Computed values

| Compound | Case | Theory | Remark | Result |
|---|---|---|---|---|
| amorphous indium gallium zinc oxide with an atomic ratio of In:Ga:Zn = 2:1:3 | In atom (with a share of the trapped electrons; neighbours O at 2.10, 2.17 and 2.28 Å; nearest metal Ga at 2.66 Å; 1.72 Å from the defect) at an O vacancy holding one H (charge -1; as H on metal; the missing O was bonded to 1 In, 2 Ga and 1 Zn; nearest metals Ga at 1.3 Å, In at 1.7 Å, Zn at 2.7 Å, Ga at 3.1 Å and Zn at 3.3 Å) | LAK on r2SCAN geometries | such values missed their lab check, which had only other elements; a learned potential made the glass; metals trap two of the electrons, and in HSE06 such forms are almost never as stable as charge +1; the sign means little, as η is near 1 | QCC C_Q for In-115 -325 MHz; asymmetry ηQ of the quadrupole coupling tensor 0.89 |
| amorphous indium gallium zinc oxide with an atomic ratio of In:Ga:Zn = 5:1:6 | In atom (bonded to 4 O at 2.03 to 2.10 Å), sample 4, generated by quenching, no defect introduced | r²SCAN | such values missed their lab check, which had only other elements; a learned potential made the glass | QCC C_Q for In-115 195 MHz; asymmetry ηQ of the quadrupole coupling tensor 0.83 |
| amorphous In-Ga-Zn oxide (In:Ga:Zn = 3:1:1) | In atom (bonded to 5 O; 3.86 Å from the defect) at an O vacancy (charge 0; the missing O was bonded to 2 In and 2 Zn; nearest metals In at 1.8 Å, Zn at 2.0 Å, Zn at 2.1 Å, In at 2.4 Å and Zn at 3.2 Å) | LAK on r2SCAN geometries | such values missed their lab check, which had only other elements; a learned potential made the glass; the sign means little, as η is near 1 | QCC C_Q for In-115 -207 MHz |
| amorphous In-Ga oxide (In:Ga = 1:1) | In atom (bonded to 5 O; 3.44 Å from the defect) at an O vacancy holding one H (charge +1; as H on metal; the missing O was bonded to 3 In; nearest metals In at 2.0 Å, In at 2.2 Å, In at 2.5 Å, Ga at 3.4 Å and In at 3.4 Å) | LAK on r2SCAN geometries | such values missed their lab check, which had only other elements; a learned potential made the glass | QCC C_Q for In-115 372 MHz |
| amorphous indium gallium zinc oxide with an atomic ratio of In:Ga:Zn = 2:3:1 | In atom (bonded to 5 O; 3.06 Å from the defect) at interstitial H (charge -1; as H on metal; nearest metals In at 1.8 Å, Ga at 1.8 Å, Zn at 2.8 Å, Ga at 3.0 Å and In at 3.1 Å) | LAK on r2SCAN geometries | such values missed their lab check, which had only other elements; a learned potential made the glass; usually not the lowest form at this charge; the sign means little, as η is near 1 | QCC C_Q for In-115 135 MHz |
| InGaZnO₄ (amorphous, quench rate = 3 K/ps) | In atom (bonded to 6 O; 2.81 Å from the defect) at an O vacancy holding two H (charge +2; as one H on metal and a hydroxyl; the missing O was bonded to 3 Ga; nearest metals Ga at 1.6 Å, Ga at 2.1 Å, Ga at 2.7 Å, Ga at 2.9 Å and In at 3.4 Å) | HSE06 on r2SCAN geometries | such values missed their lab check, which had only other elements; a learned potential made the glass; includes a lasting rearrangement of the glass | QCC C_Q for In-115 -183 MHz |
| amorphous InZnO_x (In/Zn = 1/3) | In atom (bonded to 5 O and 1 H; to 6 O without the defect; 2.42 Å from the defect) at an O vacancy holding two H (charge +2; as one H on metal and a hydroxyl; the missing O was bonded to 1 In and 3 Zn; nearest metals Zn at 1.9 Å, Zn at 1.9 Å, In at 2.4 Å, Zn at 2.5 Å and Zn at 3.0 Å) | r²SCAN | such values missed their lab check, which had only other elements; a learned potential made the glass; the sign means little, as η is near 1 | QCC C_Q for In-115 -209 MHz; asymmetry ηQ of the quadrupole coupling tensor 1 |
| amorphous indium gallium zinc oxide with an atomic ratio of In:Ga:Zn = 10:1:1 | In atom (bonded to 5 O; 2.80 Å from the defect) at interstitial H (charge +1; as a hydroxyl; nearest metals In at 2.7 Å, In at 2.7 Å, In at 2.8 Å, In at 2.8 Å and In at 2.9 Å) | HSE06 on r2SCAN geometries | such values missed their lab check, which had only other elements; a learned potential made the glass | QCC C_Q for In-115 -225 MHz |
| amorphous indium gallium zinc oxide with an atomic ratio of In:Ga:Zn = 3:1:2 | In atom (bonded to 5 O at 2.11 to 2.31 Å), sample 5, generated by quenching, no defect introduced | HSE06 on r2SCAN geometries | such values missed their lab check, which had only other elements; a learned potential made the glass | QCC C_Q for In-115 -164 MHz |
| amorphous indium gallium zinc oxide with an atomic ratio of In:Ga:Zn = 1:4:1 | In atom (bonded to 6 O; 3.69 Å from the defect) at interstitial H (charge +1; as a hydroxyl; nearest metals Ga at 2.5 Å, Ga at 2.5 Å, Ga at 2.7 Å, Ga at 2.7 Å and Ga at 2.8 Å) | r²SCAN | such values missed their lab check, which had only other elements; a learned potential made the glass | QCC C_Q for In-115 242 MHz; asymmetry ηQ of the quadrupole coupling tensor 0.34 |
| amorphous indium gallium zinc oxide with an atomic ratio of In:Ga:Zn = 1:1:2 | In atom (bonded to 5 O at 2.05 to 2.13 Å), sample 5, generated by quenching, no defect introduced | r2SCAN with semicore states | such values missed their lab check, which had only other elements; a learned potential made the glass | QCC C_Q for In-115 -200 MHz |
| amorphous indium gallium zinc oxide with an atomic ratio of In:Ga:Zn = 4:2:3 | In atom (bonded to 6 O; 2.65 Å from the defect) at interstitial H (charge -1; as a hydroxyl; nearest metals In at 2.3 Å, In at 2.5 Å, Zn at 2.5 Å, In at 2.6 Å and In at 2.8 Å) | LAK on r2SCAN geometries | such values missed their lab check, which had only other elements; a learned potential made the glass; metals trap two of the electrons, and in HSE06 such forms are almost never as stable as charge +1 | QCC C_Q for In-115 -163 MHz |
| amorphous In-Zn oxide (In:Zn = 1:1) | In atom (bonded to 6 O at 2.11 to 2.31 Å), defect-free, quenched sample 3 | r²SCAN | such values missed their lab check, which had only other elements; a learned potential made the glass; the sign means little, as η is near 1 | QCC C_Q for In-115 166 MHz; asymmetry ηQ of the quadrupole coupling tensor 0.92 |
| amorphous indium gallium zinc oxide with an atomic ratio of In:Ga:Zn = 4:1:1 | In atom (bonded to 5 O; 3.87 Å from the defect) at an O vacancy (charge 0; the missing O was bonded to 3 In and 1 Zn; nearest metals In at 1.9 Å, In at 2.0 Å, In at 2.4 Å, Zn at 2.7 Å and Ga at 3.6 Å) | LAK on r2SCAN geometries | such values missed their lab check, which had only other elements; a learned potential made the glass; it may ionize in a larger cell | QCC C_Q for In-115 -127 MHz |
| amorphous indium gallium zinc oxide with an atomic ratio of In:Ga:Zn = 2:1:1 | In atom (bonded to 4 O; 3.77 Å from the defect) at an O vacancy (charge 0; the missing O was bonded to 2 In, 1 Ga and 1 Zn; nearest metals Zn at 1.4 Å, In at 2.3 Å, In at 2.4 Å, Ga at 2.4 Å and Zn at 3.5 Å) | LAK on r2SCAN geometries | such values missed their lab check, which had only other elements; a learned potential made the glass; it may ionize in a larger cell | QCC C_Q for In-115 -217 MHz |
| amorphous In2O3 | In atom (bonded to 5 O at 2.02 to 2.27 Å), defect-free, quenched sample 2 | r²SCAN | such values missed their lab check, which had only other elements; a learned potential made the glass | QCC C_Q for In-115 160 MHz; asymmetry ηQ of the quadrupole coupling tensor 0.19 |
| amorphous InGaO_x (In/Ga = 3/1) | In atom (bonded to 5 O; to 6 O without the defect; 2.51 Å from the defect) at interstitial H (charge +1; as a hydroxyl; nearest metals Ga at 2.4 Å, In at 2.5 Å, Ga at 2.5 Å, In at 2.6 Å and In at 3.3 Å) | HSE06 on r2SCAN geometries | such values missed their lab check, which had only other elements; a learned potential made the glass | QCC C_Q for In-115 176 MHz |
| amorphous InGaO_x (In/Ga = 2/1) | In atom (bonded to 6 O at 2.11 to 2.49 Å), sample 1, generated by quenching, no defect introduced | HSE06 on r2SCAN geometries | such values missed their lab check, which had only other elements; a learned potential made the glass; the sign means little, as η is near 1 | QCC C_Q for In-115 -202 MHz |
| amorphous indium gallium zinc oxide with an atomic ratio of In:Ga:Zn = 5:1:3 | In atom (bonded to 6 O at 2.08 to 2.41 Å), sample 1, generated by quenching, no defect introduced | r²SCAN | such values missed their lab check, which had only other elements; a learned potential made the glass | QCC C_Q for In-115 270 MHz; asymmetry ηQ of the quadrupole coupling tensor 0.47 |
| amorphous indium gallium zinc oxide with an atomic ratio of In:Ga:Zn = 3:2:1 | In atom (bonded to 6 O; 2.74 Å from the defect) at interstitial H (charge -1; as a hydroxyl; nearest metals In at 2.6 Å, In at 2.7 Å, In at 2.9 Å, In at 2.9 Å and Ga at 3.2 Å) | r²SCAN | such values missed their lab check, which had only other elements; a learned potential made the glass; it may ionize in a larger cell; metals trap two of the electrons, and in HSE06 such forms are almost never as stable as charge +1; the sign means little, as η is near 1 | QCC C_Q for In-115 82 MHz; asymmetry ηQ of the quadrupole coupling tensor 0.93 |